DFT results

When a free-standing ZrO2 slab (parent phase: antipolar orthorhombic Pbca, orientation: (100), cation layers: 6) (Miller indices referred to a 10.1 × 5.3 × 5.1 Å cell, 2 H2O adsorbed per 27 Å² surface cell on each side) is calculated with r2SCAN+rVV10 (remark: this method missed its lab check), the surface energy (mean of both faces, relative to the crystal and free H2O at 0 K) is -0.1 J/m2 and the energy change from the bare film (per H2O taken up, negative if favorable) is -1.844 eV.
We ran r2SCAN+rVV10 on a free-standing (111) slab of monoclinic (P21/c) HfO2 with 5 cation layers (clean surface, 2×1 supercell) (remark: not checked against measurements) and found that its surface energy (mean of both faces) is 1.7 J/m2, its energy relative to the bulk monoclinic (P21/c) phase is 524.6 meV per cation and its magnitude of the difference between its faces' vacuum levels is 0.00 eV.
We ran PBEsol on r2SCAN+rVV10 geometries on a free-standing (001) slab of monoclinic (P21/c) Hf0.5Zr0.5O2 with 6 cation layers (Hf planes alternating with Zr planes, HCl coverage: 2 per 27 Å² cell on each face) (remark: not checked against measurements) and found that its surface energy (mean of both faces, relative to the crystal and free HCl at 0 K) is -0.1 J/m2, its energy relative to the bulk monoclinic (P21/c) phase and free HCl at 0 K is -40.1 meV per cation, its energy of the crystal that it was cut from relative to the bulk monoclinic (P21/c) phase is 0.1 meV per cation and its energy change from the bare film (per HCl taken up, negative if favorable) is -1.465 eV.
We ran r2SCAN on r2SCAN+rVV10 geometries on the 4-cation-layer unsupported (101) slab of anatase TiO2 (space group I41/amd) (2×1 cell, with 2 × (O replaced by 2 F) on each face per 39 Å² cell) (remark: not checked against measurements) and found that its surface energy (mean of both faces, relative to the crystal and free HF and H2O at 0 K) is -0.6 J/m2, its energy change from the bare film (per O replaced by 2 F, taking up HF and giving off H2O, negative if favorable) is -1.522 eV and its magnitude of the difference between its faces' vacuum levels is 0.00 eV.
When the crystal surface cut parallel to the (4 3 -1) plane of intermetallic NiAl (#221) (unreconstructed (110) vicinal) is calculated with RPBE on rescaled PBEsol geometries (remark: not checked against measurements), the surface energy is 1.6 J/m2.